DFT results

With PET-OMAD-S (machine-learned potential), we obtain for the point defect P(Se) (next to 1 Ga and 3 Ni) in Ni₅GaSe₈ (I-4m2, no. 119) (1 in 16) a substitution energy of 0.17 eV.
With r2SCAN+D3(BJ)-ATM, we obtain for Se substituting for P in CdGePAs (Cc) (1 in 8) a substitution energy of 0.36 eV.
With vdW-DF3-opt2, we obtain for the point defect Se(S) (site 6 of 8) in HfSn₂PtS₈ (P3m1, no. 156) (1 in 24) a substitution energy of 0.36 eV.
With PET-OMat-S (machine-learned potential), we obtain for the point defect Cs(K) in KAg₂AlF₆ (R-3, no. 148) (1 in 4) a substitution energy of 0.35 eV.
With mBEEF, we obtain for the point defect W(Sn) in Cr3Si-type Mo₃Sn (1 in 8) (remark: doubtful: it includes the strain energy of another functional's geometry) a substitution energy of 0.68 eV.
With MACE-MPA-0 (machine-learned potential), we obtain for tantalum-site vanadium in Au₃TaSe₄ (P-43m, no. 215) (1 in 4) a substitution energy of 0.88 eV.
Calculations on the point defect Zr(Hf) in 1T-hafnium ditelluride (P-3m1, no. 164) (1 in 9) with HSE06+D3(BJ) yield a substitution energy of -0.19 eV.
With PET-OMAD-S (machine-learned potential), we obtain for In substituting for Y (site 3 of 3) in Y5ScN6 (C2/m) (1 in 15) a substitution energy of 4.11 eV.
With SCAN, we obtain for the point defect Ge(Al) in RuAl₂ (I4/mmm, no. 139) (1 in 32) a substitution energy of 1.09 eV.
With PET-OMat-S (machine-learned potential), we obtain for Au substituting for Rh (site 2 of 3) in Ca2RuRh3Si4 (P-4m2) (1 in 12) a substitution energy of 1.60 eV.
With r2SCAN+D3(BJ), we obtain for Cl substituting for Te in Zn4Se3Te (Pmm2) (1 in 4) a substitution energy of 0.36 eV.
With mBEEF, we obtain for the point defect Ba(K) in K₂ScRuO₆ (Fm-3m, no. 225) (1 in 8) (remark: doubtful: it includes the strain energy of another functional's geometry) a substitution energy of -4.03 eV.
With GGA-PBEsol, we obtain for the point defect Si(Al) (next to 2 As and 2 P) in In₆Al₂P₅As₃ (P1, no. 1) (1 in 4) (remark: doubtful) a substitution energy of 1.50 eV.
With GGA-PBEsol, we obtain for Cd substituting for Ga in Ba5Ga2Al3Sn (P-6m2) (1 in 6) a substitution energy of 0.59 eV.
Calculations on the point defect Si(Ni) in D011 nickel trialuminide (1 in 8) with PET-OMat-S (machine-learned potential) yield a substitution energy of 2.43 eV.
Calculations on Pb substituting for Sn in AgCu4Sn (F-43m) (1 in 4) with WC (remark: doubtful: it includes the strain energy of another functional's geometry) yield a substitution energy of 0.77 eV.